DFT results

At the r2SCAN level, one F atom replacing one O atom in amorphous In-Ga-Zn oxide (In:Ga:Zn atomic ratio 1:4:1) (charge +1, as a fluoride ion, with F bonded to Ga at 2.04 Å, Ga at 2.06 Å, Zn at 2.38 Å) (remark: a learned potential made the glass) shows a highest harmonic wavenumber of the defect's atoms, with the host held of 374 cm-1 and a Bader charge of that F of -0.81 e.
According to r2SCAN, one added water molecule (whole or as two hydroxyls) in amorphous In-Ga-Zn oxide (In:Ga:Zn = 1:2:1) (charge 0, as two hydroxyls, with O bonded to Ga at 2.06 Å, In at 2.19 Å, In at 2.39 Å, and O bonded to Ga at 1.90 Å, Zn at 2.20 Å, Zn at 2.32 Å) (remark: a learned potential made the glass) has a highest harmonic wavenumber of the defect's atoms, with the host held of 3701 cm-1 and a mean Bader charge of that O of -1.27 e.
At the r2SCAN level, one F atom replacing one O atom in amorphous In-Ga-Zn oxide (In:Ga:Zn atomic ratio 3:1:2) (charge +1, as a fluoride ion, with F bonded to In at 2.16 Å, In at 2.32 Å, In at 2.36 Å, In at 2.47 Å) (remark: a learned potential made the glass) shows a highest harmonic wavenumber of the defect's atoms, with the host held of 386 cm-1 and a Bader charge of that F of -0.81 e.
According to r2SCAN, F on O's site in amorphous In-Zn oxide (In:Zn = 1:2) (charge -1, as a fluoride ion, with two electrons trapped near it, with F bonded to Zn at 2.10 Å, Zn at 2.15 Å, In at 2.22 Å) (remark: a learned potential made the glass; in a larger cell the conduction band may take its electrons) has a highest harmonic wavenumber of the defect's atoms, with the host held of 328 cm-1 and a Bader charge of that F of -0.81 e.
According to r2SCAN, a substitutional fluorine impurity (F_O) in an amorphous oxide of In and Zn in the atomic ratio 1:3 (charge -1, as a fluoride ion, with two electrons trapped near it, with F bonded to Zn at 2.06 Å, Zn at 2.09 Å, Zn at 2.18 Å) (remark: a learned potential made the glass; the ion has left its site, so it's more like an interstitial near a neutral vacancy; in a larger cell the conduction band may take its electrons) has a highest harmonic wavenumber of the defect's atoms, with the host held of 337 cm-1 and a Bader charge of that F of -0.81 e.
At the r2SCAN level, chlorine interstitial in low-density a-InGaZnO4 with a density of 5.24 g cm⁻³ (charge -1, as a chloride ion, with Cl bonded to Zn at 2.47 Å, In at 2.68 Å) (remark: a learned potential made the glass) shows a highest harmonic wavenumber of the defect's atoms, with the host held of 236 cm-1 and a Bader charge of that Cl of -0.71 e.
According to r2SCAN, one N atom replacing one O atom in amorphous In-Ga-Zn oxide (In:Ga:Zn atomic ratio 3:1:1) (charge -1, as a nitride ion, with N bonded to Ga at 1.85 Å, In at 2.04 Å, In at 2.12 Å) (remark: a learned potential made the glass; in a larger cell the conduction band may take its electrons) has a highest harmonic wavenumber of the defect's atoms, with the host held of 735 cm-1 and a Bader charge of that N of -1.50 e.
At the r2SCAN level, O at an interstitial site in amorphous In-Ga-Zn oxide (In:Ga:Zn = 2:1:1 at. ratio) (charge -2, as an oxide ion, with O bonded to In at 2.14 Å, In at 2.19 Å, In at 2.46 Å) (remark: a learned potential made the glass) shows a highest harmonic wavenumber of the defect's atoms, with the host held of 462 cm-1 and a Bader charge of that O of -1.31 e.
According to r2SCAN, one added water molecule (whole or as two hydroxyls) in amorphous Ga-Zn oxide (Ga:Zn = 5:1) (charge 0, as two hydroxyls, with O bonded to Ga at 1.97 Å, Ga at 2.08 Å, Ga at 2.11 Å, and O bonded to Ga at 1.86 Å, Ga at 2.15 Å) (remark: a learned potential made the glass) has a highest harmonic wavenumber of the defect's atoms, with the host held of 3768 cm-1 and a mean Bader charge of that O of -1.29 e.
According to r2SCAN, a substitutional chlorine impurity (Cl_O) in amorphous Ga2O3 (charge -1, as a chloride ion, with two electrons trapped near it, with Cl bonded to Ga at 2.27 Å, Ga at 2.44 Å) (remark: a learned potential made the glass; the ion has left its site, so it's more like an interstitial near a neutral vacancy) has a highest harmonic wavenumber of the defect's atoms, with the host held of 304 cm-1 and a Bader charge of that Cl of -0.65 e.
According to r2SCAN, one F atom replacing one O atom in amorphous In-Ga-Zn oxide (In:Ga:Zn atomic ratio 10:1:1) (Q = +1, fluoride ion, CN = 3, r(Zn–F) = 2.07 Å, r(In–F) = 2.24/2.28 Å) (remark: a learned potential made the glass) has a highest harmonic wavenumber of the defect's atoms, with the host held of 362 cm-1 and a Bader charge of that F of -0.80 e.
At the r2SCAN level, a substitutional chlorine impurity (Cl_O) in an amorphous oxide of In and Ga in the atomic ratio 1:2 (charge -1, as a chloride ion, with two electrons trapped near it, with Cl bonded to Ga at 2.41 Å, Ga at 2.50 Å, In at 2.66 Å, In at 2.71 Å) (remark: a learned potential made the glass) shows a highest harmonic wavenumber of the defect's atoms, with the host held of 277 cm-1 and a Bader charge of that Cl of -0.68 e.